First-principles data

Calculations on Zr10IrSb5 in I422 with DFT-r2SCAN yield a 4d orbital population per Zr atom (occupied states) of 3.2, a DOS-weighted average of E − E_F over occupied Zr 4d states of -1.84 eV, a 5d orbital population per Ir atom (occupied states) of 7.9, a DOS-weighted average of E − E_F over occupied Ir 5d states of -3.10 eV, a 5s orbital population per Sb atom (occupied states) of 1.4 and a DOS-weighted average of E − E_F over occupied Sb 5s states of -10.36 eV.